Simulation summary

crystal & space group & functional & result \\
\hline
Ag5Al2 & No. 15 & r²SCAN & nearest neighbours (Ag–Al) 2.77 Å \\
Ta3Rh4Cu & Pmma & r²SCAN & nearest neighbours (Ta–Rh) 2.62 Å; nearest neighbours (Rh–Cu) 2.70 Å \\